Computed values

Compound & Symmetry & Theory & Result \\
\hline
hexagonal At$_{3}$CaRb & P6$_{3}$/mmc & PBEsol & elastic constant C44 -4.21 GPa \\
trigonal Be$_{2}$Cd$_{2}$S$_{3}$Se & P3m1 & PET-OMat-S (machine-learned potential) & elastic constant C44 24.78 GPa; Poisson's ratio (Hill average) 0.316; longitudinal speed of sound in a polycrystal 4.728 km/s; transverse speed of sound in a polycrystal 2.454 km/s; elastic Debye temperature 297.9 K \\
rhombohedral AsBaRh$_{2}$ & R-3m & MACE-MPA-0 (machine-learned potential) & elastic constant C44 21.09 GPa; Poisson's ratio (Hill average) 0.324; longitudinal speed of sound in a polycrystal 3.969 km/s; transverse speed of sound in a polycrystal 2.026 km/s; elastic Debye temperature 237.1 K \\
hexagonal MgRuSc & P-62m & MACE-MPA-0 (machine-learned potential) & elastic constant C44 49.80 GPa; Poisson's ratio (Hill average) 0.357; longitudinal speed of sound in a polycrystal 5.264 km/s; transverse speed of sound in a polycrystal 2.479 km/s; elastic Debye temperature 317.7 K \\